Simulation summary

Within HISS, germanium substituting for gallium near the interface of amorphous SiO$_{2}$ on amorphous InGaZnO$_{4}$, model 2 (distance from interface 1 into the amorphous InGaZnO$_{4}$: 4.1 Å) (remark: one site in one model; shallow levels aren't counted) is found to have a thermodynamically stable charge state for all Fermi levels in the gap of amorphous InGaZnO$_{4}$ of 1 e.